Calculations on monoclinic GaAl$_{3}$P$_{2}$As$_{2}$ in Pm (+1.6% uniaxial strain along [001]) with PBEsol yield a theoretical band gap of 1.12 eV.

Calculations on ZrCl in F-43m with PBEsol yield a theoretical band gap of 0.00 eV.

Calculations on Sn2GeSi5 in Pm with B3PW91 yield a theoretical band gap of 1.01 eV.

Calculations on IrCo2 in P-3m1 (+1.2% uniaxial strain along [0001]) with PBEsol (remark: not the ground state) yield a theoretical band gap of 0.00 eV.

With GW (G0W0 from PBE), we obtain for trigonal GeSi$_{3}$ in P3m1 (+2% biaxial strain in the (10-10) plane) a theoretical band gap of 0.59 eV.

Calculations on tetragonal PZT 50/50 in P4mm with HSE06 yield a theoretical band gap of 3.50 eV.

Calculations on CdZnTe2 in P-4m2 with PBEsol yield a theoretical band gap of 0.83 eV.

Calculations on cubic Mg$_{3}$ZnO$_{4}$ in Pm$\bar{3}$m (+1.6% biaxial strain in the (001) plane, other dimensions held) with HSE06@PBE yield a theoretical band gap of 3.75 eV.

With PBEsol, we obtain for γ-dipotassium carbonate a theoretical band gap of 3.83 eV.

With PBE0@PBE, we obtain for tetragonal HZO in P$\bar{4}$m2 a theoretical band gap of 7.00 eV.

With PBE, we obtain for orthorhombic GeSnO$_{4}$ in Cmmm a theoretical band gap of 0.63 eV.

With PBEsol+U, we obtain for Na2SbNO6 in R32 a theoretical band gap of 1.88 eV.